Simulation summary

* the aqueous cleavage of the Ga-O bond of Ga(OH)2(H2O)-OIn(OH)2(H2O) (a cluster model of an oxide of In, Ga, Zn or Sn, such as IGZO or ITO) by H3PO4, 3 further explicit waters, etchant at 1 mol/L, a path on which the metal first binds the new group: PBE0-D3(BJ)/SMD//B3LYP-D4 (remark: this method missed its lab check; the change with temperature is unreliable; the metal has fewer neighbors than in many solids, so may react far more easily than its film; the metal may hold too few waters; ωB97M-V's barriers on metals are below measured ones; forms with a further bridge, which can be much lower, were left out) log10 k (Eyring, per bond, k in s⁻¹, 80 °C, 1 M etchant) 5.2, log10 k (Eyring, per bond, k in s⁻¹, 160 °C, 1 M etchant) 6.6
* the aqueous cleavage of the Si-O bond of SiF3-OSi(NH2)3 (a cluster model of silicon oxynitride) by acid hydrolysis with H3O⁺, 3 further explicit waters, etchant at 1 mol/L, associative path: r²SCAN-D4/SMD//B3LYP-D4 (remark: this method missed its lab check; the change with temperature is unreliable) log10 k (Eyring, per bond, k in s⁻¹, 80 °C, 1 M etchant) 8.2, log10 k (Eyring, per bond, k in s⁻¹, 160 °C, 1 M etchant) 9.2
* neutral Si–N hydrolysis of Si(NH2)2F-NHSiH3 (Si3N4 cluster model) in water, pure water, 2 explicit water molecules added, via the associative pathway: PBE0-D3(BJ)/SMD//B3LYP-D4 (remark: this method missed its lab check; the change with temperature is unreliable; ωB97M-V's Si-N barriers are far below those from measured etch rates) log₁₀(k_TST/s⁻¹) per bond (pure H₂O, 80 °C) 3.0, log₁₀(k_TST/s⁻¹) per bond (pure H₂O, 160 °C) 2.8
* splitting of Ga(OH)2(H2O)-OGa(OH)2(H2O) (model cluster for Ga2O3) at its Ga–O bond by the HF2⁻ anion together with the NH4⁺ cation in aqueous medium, 3 more waters included explicitly, 1 mol dm⁻³ etchant with its components already associated, metal first takes up the new ligand: ωB97M-V/C-PCM//B3LYP-D4 (remark: this method missed its lab check; the change with temperature is unreliable; the metal has fewer neighbors than in many solids, so may react far more easily than its film; the metal may hold too few waters; ωB97M-V's barriers on metals are below measured ones; forms with a further bridge, which can be much lower, were left out) log₁₀(k_TST/s⁻¹) per bond (80 °C, [preassociated etchant] = 1 M) 8.6
* aqueous-phase reaction of HF2⁻ with Ge(GeH3)F2-GeH3 (Ge cluster model) that breaks the Ge-Ge bond, 3 additional explicit H₂O, etchant at 1 mol L⁻¹, associative reaction path: r²SCAN-D4/SMD//B3LYP-D4 (remark: this method missed its lab check; the change with temperature is unreliable; the vibrations don't confirm a saddle; B3LYP-D4 and ωB97M-V disagree, so the saddle may be misplaced; ωB97M-V's barriers for Ge and SiGe are far above those from measured etch rates) log10 k (Eyring, per bond, k in s⁻¹, 80 °C, 1 M etchant) -7.2
* water-induced Si–Sn bond scission in aqueous SiH2(OH)-SnH3 (a molecular model of SiGeSn), direct mechanism in pure water, no adduct, 3 extra explicit H2O: r²SCAN-D4/SMD//B3LYP-D4 (remark: this method missed its lab check; the change with temperature is unreliable) log₁₀(k_TST/s⁻¹) per bond (pure H₂O, 80 °C) 5.1, log₁₀(k_TST/s⁻¹) per bond (pure H₂O, 160 °C) 5.1
* the aqueous cleavage of the Si-N bond of SiH(OH)2-NHSiH3 (a cluster model of silicon nitride) by acid hydrolysis with H3O⁺, 3 further explicit waters, etchant at 1 mol/L, associative path: DLPNO-CCSD(T)/CBS//B3LYP-D4 plus ωB97M-V/SMD solvation (remark: this method missed its lab check; the change with temperature is unreliable; the vibrations don't confirm a saddle; ωB97M-V's Si-N barriers are far below those from measured etch rates) log10 k (Eyring, per bond, k in s⁻¹, 80 °C, 1 M etchant) 5.3, log10 k (Eyring, per bond, k in s⁻¹, 160 °C, 1 M etchant) 4.9
* NH2O⁻-mediated Si–O bond scission in the SiO2 model cluster SiF3-OSiH3 in water, 3 additional explicit H₂O, etchant at 1 mol L⁻¹, associative reaction path: r²SCAN-D4/SMD//B3LYP-D4 (remark: this method missed its lab check; the change with temperature is unreliable) log10 k (Eyring, per bond, k in s⁻¹, 80 °C, 1 M etchant) 5.1
* the aqueous cleavage of the Si-N bond of Si(NH2)3-NHSiF3 (a cluster model of silicon nitride) by OH⁻, 3 further explicit waters, etchant at 1 mol/L, associative path: r²SCAN-D4/SMD//B3LYP-D4 (remark: this method missed its lab check; the change with temperature is unreliable; ωB97M-V's Si-N barriers are far below those from measured etch rates) log10 k (Eyring, per bond, k in s⁻¹, 80 °C, 1 M etchant) 1.9
* aqueous-phase hydrolysis of the Si-O linkage by H3O⁺ in the Si(OH)3-OSiH3 cluster representing SiO2, 2 additional explicit H₂O, etchant at 1 mol L⁻¹, associative reaction path: r²SCAN-D4/SMD//B3LYP-D4 (remark: this method missed its lab check; the change with temperature is unreliable; probably too high, as the hydronium must stay beside the bond) log10 k (Eyring, per bond, k in s⁻¹, 80 °C, 1 M etchant) -0.3, log10 k (Eyring, per bond, k in s⁻¹, 160 °C, 1 M etchant) 0.5
* Ti–N bond scission by H3PO4(aq) in the Ti(OH)3-NH2 cluster model of an oxidized Ti nitride surface, with 3 extra explicit water molecules and 1 M etchant, route where the new group first attaches to the metal: r²SCAN-D4/SMD//B3LYP-D4 (remark: this method missed its lab check; the change with temperature is unreliable; the metal has fewer neighbors than in many solids, so may react far more easily than its film; the metal may hold too few waters; ωB97M-V's barriers on metals are below measured ones) log10 k (Eyring, per bond, k in s⁻¹, 80 °C, 1 M etchant) 7.4, log10 k (Eyring, per bond, k in s⁻¹, 160 °C, 1 M etchant) 8.7
* Si–O scission (cluster: Si(CH3)3-OSiH3, model for: low-k OSG, etchant: aq. NH2O⁻), 3 additional explicit H₂O, etchant at 1 mol L⁻¹, associative reaction path: r²SCAN-D4/SMD//B3LYP-D4 (remark: this method missed its lab check; the change with temperature is unreliable) log10 k (Eyring, per bond, k in s⁻¹, 80 °C, 1 M etchant) 2.5